1. Ta on Mo's site beside an adatom of H in free-standing monolayer 2H-MoSe2: hybrid DFT (HSE06) (remark: the same atoms are lower as another defect; not checked against measurements) formation energy when neutral (from bcc Ta, H2 gas and bcc Mo) 0.10 eV